formula & space group & system & theory & upper cut-off frequency enclosing 50% of the integrated spectral thermal conductivity κ(ω) [cm^-1] & upper cut-off frequency enclosing 90% of the integrated spectral thermal conductivity κ(ω) [cm^-1] \\
\hline
Ge1 N4 Si1 Zn2 & I$\bar{4}$2m, tetragonal & T/K = 300 & r²SCAN & 81 & 160 \\
Cu2 S3 Si1 & Cmc2$_1$, orthorhombic & T/K = 600 & r²SCAN & 36 & 65 \\
As1 Cu2 K4 Sb1 & Amm2, orthorhombic & T/K = 300 & r2SCAN+rVV10 & 32 & 81 \\
Ba3 Pt1 S2 & Immm, orthorhombic & T/K = 300 & r2SCAN+rVV10 & 37 & 84 \\
Ca1 Mg2 O6 Te1 & R3, rhombohedral & T/K = 600 & r²SCAN & 76 & 199 \\
Co3 Mn1 Te4 & P$\bar{4}$3m, cubic & T/K = 300 & r²SCAN & 34 & 67 \\
In2Ga3As3S3 & Pmm2 & at 300 K & r2SCAN+rVV10 & 47 & 106 \\
TlSmSe2 & R-3m & at 300 K & r2SCAN+rVV10 & 37 & 143 \\
B2 Cr1 O6 Y1 & R$\bar{3}$, rhombohedral & T/K = 600 & r2SCAN+U & 84 & 267 \\
Cd1 Cu1 Ga1 S3 & Cm, monoclinic & T/K = 600 & r²SCAN & 34 & 68 \\
Y$_2$(CN$_2$)$_3$ (yttrium carbodiimide) & C2/m, monoclinic & T/K = 600 & r²SCAN & 79 & 196 \\
Dy1 Se2 Tl1 & R$\bar{3}$m, rhombohedral & T/K = 300 & r2SCAN+rVV10 & 37 & 143 \\
CoGe (cobalt monogermanide) & Pnma, orthorhombic & T/K = 300 & r²SCAN & 97 & 211 \\
S1 Ta6 & C2/c, monoclinic & T/K = 300 & r²SCAN & 49 & 138 \\
SbOF3 & P212121 & at 600 K & r²SCAN & 44 & 310 \\
PbSeO4 & P21/c & at 300 K & r²SCAN & 34 & 395 \\
double perovskite NaCa$_2$IO$_6$ & - & T/K = 600 & r²SCAN & 62 & 240 \\
cubic BaSnO3 & Pm-3m & at 300 K & r²SCAN & 90 & 264 \\
SrAgAs & P63/mmc & at 300 K & r²SCAN & 51 & 98 \\
Ag2 Mg1 S4 Si1 & I$\bar{4}$, tetragonal & T/K = 300 & r²SCAN & 38 & 225 \\
B2 Mn1 O6 Sr1 & R$\bar{3}$, rhombohedral & T/K = 600 & r2SCAN+U & 74 & 324 \\
SmAsO4 & I41/amd & at 300 K & r²SCAN & 64 & 163 \\
SrMn2S4 & Fdd2 & at 600 K & r²SCAN & 39 & 113 \\
ScVO$_4$ (scandium vanadate) & Cmcm, orthorhombic & T/K = 600 & r²SCAN & 88 & 318 \\